r2SCAN meta-GGA predicts that Ta2VPt [P42/mmc] has a colour parameter L* of 83, an a* coordinate in CIELAB color space of 1, a CIE b* of 0.00 and a C* (CIELAB color) of 1.
r2SCAN meta-GGA gives tetragonal Ta3MoFe2 [P4/mmm] a normalized volume derivative of the magnetic moment, (V/M)(dM/dV) of 2.28 and an incompressibility K of 219 GPa.
r²SCAN+U gives tetragonal Ca8ZnCo3Si8O28 [P-4] an occupation n_2p per O atom of 5.2 and a mean energy of the filled oxygen 2p states measured from the valence band edge of -3.56 eV.
r2SCAN meta-GGA predicts that Sc8PtIn3 [P63mc] has an occupation n_3d per Sc atom of 1.8, an occupied Sc 3d band center relative to the Fermi level of -1.61 eV, an occupation n_5d per Pt atom of 8.8, an occupied Pt 5d band center relative to the Fermi level of -4.08 eV, an occupation n_5s per In atom of 1.3 and an occupied In 5s band center relative to the Fermi level of -6.10 eV.
r²SCAN+rVV10 gives monoclinic PbC10N2H8Br2 [C2/m] a mean N Bader volume of 15.8 Å³, a mean H Bader volume of 6.4 Å³, a mean Pb Bader volume of 24.5 Å³, a mean C Bader volume of 10.9 Å³ and a mean Br Bader volume of 40.1 Å³.
r²SCAN+U shifted to the HSE06 gap gives monoclinic CrTa2O5N [P21] a direct-transition absorption onset at α = 1 × 10⁴ cm⁻¹ of 3.29 eV, a calculated absorption onset relative to the band gap of 0.42 eV, a direct-transition absorption onset at α = 10 × 10⁴ cm⁻¹ of 3.69 eV, an optical absorption coefficient for vertical transitions at a wavelength of 589 nm of 0.00 per μm and an ideal solar conversion efficiency of a 0.5 micron thick PV cell without phonon-assisted absorption of 2.4 %.
r2SCAN meta-GGA gives orthorhombic Cr2CoRh [Pmmm] a bare plasma frequency ω_pl of 3.72 eV, an RMS Fermi velocity of 2.83 ×10⁵ m/s, a product of resistivity and mean free path of 10.8 ×10⁻¹⁶ Ω m², a smallest principal plasma frequency of 3.07 eV, a maximum plasma energy ħω_p of 4.38 eV and an electrical resistivity times electron mean free path (ρ·λ) for transport along the best axis of 7.76 ×10⁻¹⁶ Ω m².
r²SCAN+U gives orthorhombic FeAl2O4 [Imma] a m_e* along c of 0.39 m₀, a conduction-band effective mass along b of 0.41 m₀ and a m_e*[100] of 0.42 m₀.
r²SCAN+rVV10 gives orthorhombic AuGa4Se7 [Pmn21] a DOS at the Fermi level (SOC included) of 0.37 per eV per atom.
r2SCAN meta-GGA gives orthorhombic MgPd3Au2 [Cmmm] a reflectance (λ = 450 nm) of 52 %, a reflectance (λ = 550 nm) of 56 %, a reflectance (λ = 633 nm) of 59 % and a reflectance (λ = 650 nm) of 59 %.
r2SCAN meta-GGA gives Ra2In2O5 [Ima2] an E_f of -2.22 eV per atom.
r2SCAN meta-GGA gives Hf3FeRu2 [P4/mmm] a max. atomic-sphere spin moment m_s of 1.15 μ_B.
r²SCAN+rVV10 gives monoclinic TlCa2PuBr8 [P2/m] a Ca–Br nearest-neighbor distance of 2.84 angstrom, a Pu–Br nearest-neighbor distance of 2.85 angstrom and a Tl–Br nearest-neighbor distance of 3.17 angstrom.
r2SCAN meta-GGA predicts that albite (NaAlSi3O8) has a second-order elastic constant C45 of 6.5 GPa, a second-order elastic constant C46 of -8.2 GPa and a second-order elastic constant C56 of -0.1 GPa.
r²SCAN+rVV10 predicts that orthorhombic Al2Te2Se [Imm2] has an Al–Se nearest-neighbor distance of 2.33 angstrom and an Al–Te nearest-neighbor distance of 2.65 angstrom.
r2SCAN meta-GGA gives Ba2InSnO6 [Fm-3m] a Sn–O nearest-neighbor distance of 2.05 angstrom, an In–O nearest-neighbor distance of 2.14 angstrom and a Ba–O nearest-neighbor distance of 2.97 angstrom.